GW (G0W0 from PBE) run on ZnF2 [Fm-3m] finished: computed band gap = 5.8 eV [experiment: ZnF2 (P42/mnm): band gap 7.0 eV]
PW91 run on Mo3Fe3In2 [R-3m] finished: computed band gap = 0.0 eV
HSE06@PBE run on mullite-type Al4Bi2O9, +2% biaxial strain in the (001) plane finished: computed band gap = 4.1 eV
PBE run on In2AuCoLi4 [R3m], on the lattice of Li4CoCuIn2 finished: computed band gap = 0.0 eV
optB88-vdW run on Ni3La7 [P6_3mc], +1.5% shear strain between [11-20] and [0001] finished: computed band gap = 0.0 eV [experiment: unstrained Ni3La7 (hexagonal, P63mc): band gap 0 eV (a metal, no gap)]
PBEsol run on Hf3Zr [Pmm2], +1.2% biaxial strain in the (010) plane finished: computed band gap = 0.0 eV
revPBE run on ordered Sn0.25Si0.75 [P3m1] finished: computed band gap = 0.0 eV
r²SCAN run on marcasite-type RuP2 [Pnnm], +1.5% biaxial strain in the (100) plane finished: computed band gap = 0.6 eV [experiment: unstrained RuP2 (Pnnm): optical gap 0.8 eV (300 K, direct)]